Computed values

formula & symmetry & functional & result \\
\hline
VSb$_{2}$F$_{8}$ & C2/c, no. 15 & r2SCAN+U & Curie temperature 0.81 K; mean-field estimate of the ordering temperature 1.1 K; Curie-Weiss temperature θ$_{CW}$ 1.1 K; width of the magnon spectrum 0.29 meV; spin wave stiffness D 1.1 meV Å²; exchange stiffness 0.01 pJ/m \\
Ba$_{2}$ZnGa$_{4}$Al$_{3}$ & P-4m2, no. 115 & r2SCAN & interband contribution to ε$_{2}$ at 0.5 eV 66; interband contribution to ε$_{2}$ at 0.75 eV 34; interband contribution to ε$_{2}$ at 1 eV 20; interband contribution to ε$_{2}$ at 1.25 eV 17; interband contribution to ε$_{2}$ at 1.5 eV 20; interband contribution to ε$_{2}$ at 2 eV 25 \\
IrPtZn$_{6}$ & Pmm2, no. 25 & r2SCAN & heat of formation -0.34 eV atom⁻¹ \\
MgNi(OH)$_{2}$Cl$_{2}$ & P3m1, no. 156 & r2SCAN+U+rVV10 & calculated E$_{g}$ 3.37 eV \\
Rb$_{6}$Mn$_{3}$Cl$_{14}$ & P3, no. 143 & r2SCAN+U+rVV10 & conduction-band density-of-states effective mass 15 mₑ; CB effective density of states at 300 K 1.5e+21 cm^-3; energy separation to the next conduction band of the same spin 0.00 eV; energy of the opposite-spin conduction band minimum above the CBM 1.79 eV; effective mass (holes) 11 mₑ; m$_{h}$* (DOS) 4.1 mₑ \\
Au$_{2}$RhIn & P4/mmm, no. 123 & r2SCAN & ε′(633 nm) -0.14; imaginary part of the dielectric function at 633 nm 17 \\
La$_{2}$IrAuGa & P2$_{1}$/m, no. 11 & r2SCAN & free-carrier plasma frequency 2.99 eV; Fermi velocity v$_{F}$ (rms) 3.17 ×10⁵ m/s; product of electrical resistivity ρ and carrier mean free path λ 19.1 ×10⁻¹⁶ Ω m²; ω$_{p}$,min 2.54 eV; max. plasma freq. 3.40 eV; ρλ product along the best axis 15.7 ×10⁻¹⁶ Ω m² \\
La$_{5}$Fe$_{2}$ & C2/c, no. 15 & r2SCAN & modulus of elasticity in shear 12.7 GPa; elastic modulus 33.3 GPa; Poisson ratio 0.31; ρ 6.46 g/cm3; bulk modulus 29.6 GPa; universal elastic anisotropy index 0.33 \\
K3Lu(BO3)2 & Pnnm & r2SCAN & mean Bader atomic volume of potassium 18.9 Å3; mean Bader atomic volume of lutetium 11.8 Å3; mean Bader atomic volume of boron 1.8 Å3; mean Bader atomic volume of oxygen 16.5 Å3 \\
VTeSe$_{4}$ & C2/m, no. 12 & r2SCAN with spin–orbit coupling & magnetic anisotropy constant K 0.44 MJ/m³; magnetocrystalline energy 0.40 meV per magnetic atom; μ₀M_spin 0.09 T \\
RaPb2AtF5 & P4/nmm & r2SCAN & F 2p electron count per atom (filled states) 5.7; band center ε_2p − E$_{VBM}$ of occupied F states -3.98 eV \\
SrCoTaO5 & C2/c & HSE06 & calculated E$_{g}$ 2.90 eV \\
Na$_{2}$Cu$_{2}$TeO$_{6}$ & C2/m, no. 12 & r2SCAN+U & E$_{hull}$ 0.0 meV/atom; ρ 4.90 g/cm3; ΔE$_{f}$ with SOC -1.361 eV atom⁻¹ \\
MgMn5Ti(PO4)6 & P1 & r2SCAN+U & distance between the nearest phosphorus and oxygen atoms 1.50 Å; distance between the nearest titanium and oxygen atoms 1.82 Å; distance between the nearest manganese and oxygen atoms 1.85 Å; distance between the nearest magnesium and oxygen atoms 1.95 Å \\
Sc2Pd2Si3 & Cmcm & r2SCAN & modulus of elasticity in shear 74.1 GPa; elastic modulus 189 GPa; Poisson ratio 0.27; ρ 5.60 g/cm3; bulk modulus 137 GPa; universal elastic anisotropy index 0.07 \\
BaBr$_{4}$ & P-1, no. 2 & r2SCAN+rVV10 & heat of formation -1.51 eV atom⁻¹ \\